Computed values

formula & space group & theory & fully spin-polarised energy range at the top of the valence band [eV] & conduction band edge splitting ΔE$_{c}$ between spin channels [eV] \\
\hline
rhombohedral RbYbO$_{2}$ & R$\bar{3}$m, #166 & r²SCAN & 0.48 & 2.55 \\
PbCl2-type EuCl$_{2}$ & - & r2SCAN+rVV10 & 4.08 & 0.50 \\